First-principles data

According to PBEsol, from the optical spectrum, CaMgPd₂ [Fm3̄m] (wavelength: 633, thickness: 10) has a plasma energy of the free electrons of 6.43 eV.